Computed values

compound; space group; method; formation energy from the elements [eV per atom]
SrMnO4(NO3); R3m; r2SCAN+rVV10; -1.46
Ca2NdNi4; R-3m; r2SCAN; -0.18
Sc2Pt2Hg; Pmmn; r2SCAN+rVV10; -1.00
AlSBr; I212121; r2SCAN+rVV10; -1.14
beta-ZrNCl; -; r2SCAN+rVV10; -2.19
LuFe4Ge2; Pnnm; r2SCAN; -0.28
Tl2SnCl4F2; C2/m; r2SCAN+rVV10; -1.68
ScGa2AlO6; Pna21; r2SCAN; -2.81